I4 Na1 U1 (No. 12) | r2SCAN+rVV10 | U-projected spin moment magnitude from a calculation with spin-orbit coupling: 2.72 μB | net spin magnetic moment including spin–orbit interaction: 2.90 μB per formula unit